At the rev-vdW-DF2 with HSE06 band edges level, Pd substituting for Mg in B1 MgO (with the pure elements as reservoirs) (remark: not checked against measurements) shows a formation energy with Fermi level in mid gap of 6.32 eV and a most stable charge with Fermi level in mid gap of 0.00 e. At the DD-PBE0 on HSE06 geometries level, Cr substituting for Si in β-N4Si3 (charge +1, spin 1/2, about Cs symmetry, nucleus: Si with 4 N at 1.72 to 1.76 Å, 3.04 Å from the atom with the most spin, mean of 3 alike) shows a net spin on the atom (in its Voronoi cell) of 0.006 electrons. According to ωB97M-V/SMD//B3LYP-D4, the aqueous In(OH)F(H2O)-NHIn(OH)2(H2O) + HF reaction (In–N cleavage, InN cluster model) (3 further explicit waters, etchant at 1 mol/L, a path on which the metal first binds the new group) (remark: this method missed its lab check; includes the metal's uptake of water; the metal may hold too few waters; forms with a further bridge, which can be much lower, were left out) has a Gibbs energy of the reactant complex relative to the separated reactants (25 °C) of -56.1 kJ/mol, a Gibbs energy of the first transition state relative to the separated reactants (In-F forms and In-O breaks, 25 °C) of -22.0 kJ/mol, a Gibbs energy of the intermediate relative to the separated reactants (with the bond whole and a new group other than water on the metal, 25 °C) of -66.1 kJ/mol, a Gibbs energy of the second transition state relative to the separated reactants (In-N breaks and H transfer, 25 °C) of -6.5 kJ/mol and a Gibbs energy of the product complex relative to the separated reactants (25 °C) of -66.1 kJ/mol. According to r2SCAN-D4//ωB97X-D3(BJ), the gas-phase ligand exchange Cu(dmap)2 + AlH3 → CuH(dmap) + AlH2(dmap) (dmap: 1-dimethylamino-2-propoxide) (remark: not checked against measurements) has a reaction enthalpy at 298 K of -92.1 kJ/mol. According to ωB97X-D3(BJ), gaseous SiMe3(vinyl) (name: vinyltrimethylsilane) has a zero-point energy of 4.198 eV. At the r²SCAN level, a freestanding 0.68-nm-thick (112)-oriented thin film of AsNb [#109] (6 atomic layers, unlike faces with the top one Nb-terminated, 300 K, current along [11-1]) (remark: not checked against measurements; magnetic here, unlike the bulk, perhaps spuriously; functionals differ widely on its moments; gapped, so only thermal carriers conduct and the value is very unsure) shows a ballistic conductance per width of 0.377 G₀/nm, a ballistic conductance per cross-sectional area of 0.0430 ×10¹⁵ S/m², a ratio to the bulk's ballistic conductance per area of 1.45, a ratio to the bulk's conductivity (at the same constant relaxation time) of 0.869 and a share of the ballistic conductance in the majority spin channel of 94 %. At the HSE06 on r2SCAN geometries level, an O atom (bonded to 1 In, 1 Ga and 1 Zn at 1.88 to 2.13 Å) in non-crystalline InGaZnO4 (defect-free, quenched sample 8) (remark: such values missed their lab check; a learned potential made the glass) shows a quadrupole coupling C_Q of ¹⁷O of 3.55 MHz. According to PBEsol, the band of the symmetric Si-C stretch of CH3 bonded to Si (one mode per cell) at the reacting site after the step O-H* + SiMe3(NMe2) → O-SiMe3* + HNMe2 on hydroxylated α-Al2O3(0001) surface with 15.3 bridging OH groups per nm² (1.4 nm² cell) (remark: not checked against measurements; the product may have lower forms; rough, from few k-points) has an infrared intensity (per cell, summed over both in-plane directions) of 27 km/mol. At the ωB97M-V//ωB97X-D3(BJ) level, the gas-phase dissociation TaCl4(OEt)⁺ → TaCl3(OEt)⁺ + Cl (remark: not checked against measurements) shows a dissociation energy at 0 K of 0.52 eV. At the harmonic transition-state theory on rev-vdW-DF2 level, dissociation of adsorbed SiBr3Cl into SiBr3* and Cl* on Si-terminated TaSi2(10-12) (remark: this method missed its lab check on barriers; only an estimate, as no saddle converged) shows a log10 of the forward rate constant in s⁻¹ (200 °C) of 5.7, a log10 of the forward rate constant in s⁻¹ (300 °C) of 6.9, a log10 of the forward rate constant in s⁻¹ (400 °C) of 7.7, a log10 of the backward rate constant in s⁻¹ (300 °C, per site at unit coverages) of -4.2 and a log10 of the reaction probability per collision from the gas (300 °C) of -6.1. According to r²SCAN, an O atom (bonded to 1 In and 2 Zn; 3.23 Å from the defect) at interstitial H (charge -1; as a hydroxyl; nearest metals Zn at 2.4 Å, Zn at 2.5 Å, In at 2.8 Å, In at 2.9 Å and In at 2.9 Å) in amorphous oxide with a metal composition of In:Ga:Zn = 2:2:1 (remark: such values missed their lab check; a learned potential made the glass; metals trap two of the electrons, and in HSE06 such forms are almost never as stable as charge +1; includes a lasting rearrangement of the glass) has a quadrupole coupling C_Q of ¹⁷O of 4.91 MHz and a field-gradient asymmetry η of 0.70. According to a collision-limit estimate on ωB97M(2)//PBE0-D3(BJ), the gas-phase reaction AgCl(PMe3) → AgCl + PMe3 (remark: not checked against measurements) has a log10 of an upper bound on the high-pressure rate constant in s⁻¹ (200 °C) of -2.6, a log10 of an upper bound on the high-pressure rate constant in s⁻¹ (300 °C) of 0.9 and a log10 of an upper bound on the high-pressure rate constant in s⁻¹ (400 °C) of 3.4. At the rev-vdW-DF2//r2SCAN+rVV10 level, the reaction Si2H5* + H* → SiH2* + SiH4(g) (elimination from an adsorbed fragment; the group's SiH3 leaves with the other site's H) at two neighbouring atoms of a step's edge (Si-Si2H5 and Si-H) on Si(001)-(2×1):H surface with SB steps of the nonrebonded type, bare only at the reaction site (4.73 nm² cell) (remark: not checked against measurements; includes a rearrangement after desorption) shows a desorption energy of the gaseous product of -1.16 eV. According to transition-state theory on rev-vdW-DF2//r2SCAN+rVV10, the reaction O-H* + Ta(NMe2)5 → O-Ta(NMe2)4* + HNMe2 (Ta(NMe2)5 = pentakis(dimethylamido)tantalum) at a full inhibitor layer of acetic acid (bound by AcOH + OH* → C2H3O2* + H2O; 3.4 per nm²), less one molecule per cell, on amorphous SiO2 with 4.1 OH per nm² (1.45 nm² cell, gas at 10 Pa) (remark: not checked against measurements; from a constrained structure, not a true saddle; one patch of a glass that a learned potential made; the slab has a lower form; with estimated vibrations) has a log10 of the net rate per site in s⁻¹, ignoring competing reactions (150 °C) of -2.4, a log10 of the net rate per site in s⁻¹, ignoring competing reactions (250 °C) of -2.8 and a log10 of the net rate per site in s⁻¹, ignoring competing reactions (350 °C) of -3.0. According to HISS, Be on Al's site next to a vacancy of Al in wurtzite AlN [P63mc] (net spin 0 μB at charge -2 and 1 μB at charge -3) (remark: the spin is unsure; may be a broken-symmetry spin state; the pair isn't bound at some charges; such values missed their lab check) has an emission width at 0 K (electron capture at charge -2) of 0.60 eV and an emission width at 0 K (hole capture at charge -3) of 0.58 eV. At the r2SCAN+rVV10 level, a Ga dangling bond with two As and one O back-bond near the Al2O3/Ga-terminated GaAs(001) interface (0.8 Å into the GaAs from interface 1, the upper cation-terminated (001) face of GaAs against Al2O3, total charge 0, reaction: Ga-H + HF → Ga-F + H2) (remark: one path at one site in one model; the products have a lower arrangement; not checked against measurements) shows a reverse barrier of 1.39 eV. At the LAK on r2SCAN geometries level, an O atom (bonded to 1 In and 3 Zn; 3.42 Å from the defect) at an O vacancy (charge 0; the missing O was bonded to 1 In, 1 Ga and 2 Zn; nearest metals Ga at 1.7 Å, Zn at 1.7 Å, Zn at 1.9 Å, In at 2.8 Å and Ga at 3.5 Å) in amorphous oxide with a metal composition of In:Ga:Zn = 1:3:6 (remark: such values missed their lab check; a learned potential made the glass) shows a quadrupole coupling C_Q of ¹⁷O of 3.42 MHz. According to HSE06-D3(BJ)//r2SCAN+rVV10, the ligand transfer F* + NbCl5 → Cl* + NbFCl4, which hands Cl to a top Zn atom (originally bonded to 4 F and 1 O) on fluorinated wurtzite ZnO(10-10) with 11.9 F/nm² (1.34 nm² cell) (remark: r2SCAN+rVV10 missed its lab check on barriers; a higher saddle may lie on the way; a ligand has nearly transferred in the adsorbed state; a lower path may exist; much of the barrier may be the way back from a partly reacted state; the surface is metastable, as it has a lower form) has an activation barrier (from the adsorbed state) of 0.21 eV. According to r2SCAN + harmonic transition-state theory, F_i diffusion in NiSi [#62] (on the way F takes a site of Si and pushes that atom out, in the fastest direction, along [010], under 1 bar of F2, as if the solution stayed dilute and no compound formed) (remark: not checked against measurements) has a log10 of the permeability in atoms/(m s) (100 °C) of 1.1, a log10 of the permeability in atoms/(m s) (400 °C) of 8.7 and a log10 of the permeability in atoms/(m s) (800 °C) of 12.3. At the PBE0-D3(BJ)//ωB97X-D3(BJ) level, the Br-loss channel forming AlI⁻ in DEA to gaseous AlBrI (remark: not checked against measurements) shows a thermochemical threshold energy at 0 K of 1.96 eV. At the transition-state theory on r2SCAN+rVV10 level, the reaction O-H* + Ru(tmm)(CO)3 → O-Ru(CO)3(tmm·H)* (Ru(tmm)(CO)3 = tricarbonyl(trimethylenemethane)ruthenium) at a full inhibitor layer of bis(dimethylamino)dimethylsilane (bound by SiMe2(NMe2)2 + H* → SiC4H12N* + C2H7N; 2.0 per nm²) on amorphous TiO2 film surface with an areal OH density of 4.1/nm² (1.46 nm² cell, gas at 10 Pa) (remark: not checked against measurements; an unconfirmed saddle; one patch of a glass that a learned potential made; with estimated vibrations) shows a Arrhenius activation energy of the reaction from the adsorbed state (250 °C) of 1.41 eV, a log10 of the prefactor of the reaction from the adsorbed state in s⁻¹ (250 °C) of 12.5, a log10 of the rate constant of the reaction from the adsorbed state in s⁻¹ (250 °C) of -1.1, a log10 of the reverse rate constant in s⁻¹ (250 °C) of 2.4 and a log10 of the forward rate per site in s⁻¹, ignoring the reverse reaction (250 °C) of -9.6. At the PBEsol ΔSCF on r2SCAN geometries level, an O atom (bonded to 2 Si at 1.62 to 1.67 Å with an angle of 127°; 2.6 Å from the defect's centre; 4.1 Å into the amorphous SiO2 from the electrode's outer plane) at an O vacancy (3.8 Å into the amorphous SiO2 from the electrode's outer plane) in a stack of amorphous SiO2 between Ru(0001) electrodes with 1.1 more O per nm² (remark: atoms' shifts narrowly missed their lab check; one small model of the interface; the shift's zero is unsure by a few tenths of an eV) shows a core-level O 1s binding-energy shift (relative to the mean line 3 to 5.5 Å from the metal in the amorphous SiO2 without the defect) of 0.04 eV, an initial-state part of the O 1s shift (relative to the mean line 3 to 5.5 Å from the metal in the amorphous SiO2 without the defect) of 0.01 eV and a final-state (screening) part of the O 1s shift (relative to the mean line 3 to 5.5 Å from the metal in the amorphous SiO2 without the defect) of 0.03 eV. According to ωB97X-D3(BJ), gaseous TaCl4Br⁺ (doublet, cation of: bromotetrachlorotantalum) has a largest Cl-Ta-Cl angle of 123 degrees. At the transition-state theory on r2SCAN+rVV10 level, tetrakis(dimethylamido)hafnium adsorbed on a full inhibitor layer of ethanol (bound by EtOH → C2H5O* + ½ H2; 6.7 per nm²) on bare TiN(100) (1.78 nm² cell, gas at 10 Pa) (remark: not checked against measurements; with estimated vibrations) shows a log10 of the equilibrium fractional coverage by the intact molecule, ignoring reactions (250 °C) of -10.6. According to PBEsol + Boltzmann transport with a constant mean free path, AgScSn [#189] (r2SCAN structure) (remark: the same calculation in r2SCAN missed its lab check; so anisotropic that a polycrystal's value can lie far from the mean) has an ordinary weak-field Hall coefficient at 295 K (negative if electron-like) (field along a) of -8.61 ×10⁻¹⁰ m³/C, an ordinary weak-field Hall coefficient at 295 K (negative if electron-like) (field along c) of 46.5 ×10⁻¹⁰ m³/C and an ordinary weak-field Hall coefficient at 295 K (negative if electron-like) (averaged over directions) of 9.77 ×10⁻¹⁰ m³/C. According to LAK on r2SCAN geometries, an In atom (bonded to 5 O; 2.10 Å from the defect) at an O vacancy (charge +2; the missing O was bonded to 2 In, 1 Ga and 1 Zn; nearest metals Ga at 2.0 Å, In at 2.1 Å, In at 2.5 Å, Zn at 2.6 Å and Zn at 3.2 Å) in amorphous oxide with a metal composition of In:Ga:Zn = 4:2:3 (remark: such values missed their lab check, which had only other elements; a learned potential made the glass) has a quadrupole coupling C_Q of ¹¹⁵In of -236 MHz. At the ωB97M(2)//PBE0-D3(BJ) level, the gas-phase reaction InEtCl2 → InHCl2 + C2H4 (remark: not checked against measurements) shows a reaction enthalpy at 298 K of 115.7 kJ/mol. At the ωB97M-V without VV10//ωB97X-D3(BJ) level, gaseous Rh(acac)(C4H6) (name: (acetylacetonato)(butadiene)rhodium) (remark: not checked against measurements) shows a mean static electronic polarizability of 22.7 Å³. At the r2SCAN-D4//ωB97X-D3(BJ) level, the gas-phase dissociative electron attachment e⁻ + InMe2(OPh) → InMe(OPh)⁻ + CH3 (remark: not checked against measurements) shows a thermochemical threshold energy at 0 K of 0.25 eV. At the ωB97M-V//ωB97X-D3(BJ) level, electron-attachment-induced H2O loss from gas-phase CoCl2(OH2) giving CoCl2⁻ (remark: not checked against measurements) shows a thermochemical threshold energy at 0 K of -1.84 eV. According to r2SCAN+rVV10, hexafluorobutadiene adsorbed on Ru(0001), with a quarter layer of O in hcp hollows (2×2) (coverage 0.99 per nm², intact) (remark: at best metastable, as a reacted form is lower in r2SCAN+rVV10; a bond of the surface opens) has a net Bader charge on the adsorbate of -0.06 e and a work function change on adsorption of 0.61 eV. According to r2SCAN+rVV10, the reaction Si-CH3 + H2 → Si-H + CH4 of one molecule with one Si-CH3 bond in organosilica glass (SiCOH) with equimolar CH3 and Si (model composition Si22C22O33H66) (at one 1.86 Å bond picked for a low transition state, with the attacked Si bonded to 2 O and 2 C, and the leaving C to 3 H and 1 Si at angles of 110°, 111° and 112° to the bond, with the molecule beside it, before it reacts) (remark: the glass is a bond-switching model) has a distance from the attacked Si to the leaving C of 1.85 Å, a distance from the attacked Si to the molecule's attacking H of 5.17 Å, a distance from the molecule's attacking H to the transferred H of 0.75 Å and a distance from the leaving C to the transferred H of 2.96 Å.